Computed values

1. CaYS2 (P63/mmc), (11-20) surface, 7.7 Å thick: r²SCAN workfunction 2.53 eV
2. VNi2Ge (P21/m), (0 1 0) surface, 5.7 Å thick: r²SCAN specific surface energy 1.93 J/m2